{"compound": "(110)-oriented MgZrIrAl surface", "space_group": "F-43m", "system": "slab thickness = 6.8 Å", "method": "DFT-PBEsol", "work function φ [eV]": 3.83}
{"compound": "HgZn7Se8", "space_group": "Pm", "system": "neutral Se vacancy (site 5 of 8), 32-atom cell, from the pure elements", "method": "WC", "remark": "doubtful: it includes the strain energy of another functional's geometry", "E_f [eV]": 3.05}
{"compound": "(110)-oriented tetragonal AGS surface", "system": "slab thickness = 8.0 Å", "method": "DFT-r2SCAN", "remark": "doubtful: it includes the strain energy of another functional's geometry", "surface energy γ [J m⁻²]": 0.44}
{"compound": "Sr3NiAl3Ge2", "space_group": "P-62m", "system": "Sn dopant on an Al site, Sn doping level: 11.1%", "method": "DFT-PBEsol", "density of states within about 0.4 eV of the Fermi energy [states/eV per atom]": 0.416}
{"compound": "WMoGeSi3", "space_group": "P4mm", "method": "DFT-r2SCAN", "a-axis lattice constant [angstrom]": 3.237, "lattice constant c [angstrom]": 7.913}
{"compound": "GdCuO3", "space_group": "Pnma", "method": "MACE-MPA-0 (machine-learned potential)", "formation enthalpy [eV/atom]": -2.15}
{"compound": "(101)-oriented MgLa2Cu2 surface", "space_group": "P4/mbm", "system": "slab thickness = 3.5 Å", "method": "DFT-HSE06", "work function φ [eV]": 2.92}
{"compound": "TiIrPdCu", "space_group": "F-43m", "method": "SevenNet-l3i5 (machine-learned potential)", "lowest Γ-point phonon frequency excluding acoustic modes (imaginary reported as negative) [cm^-1]": 72.10}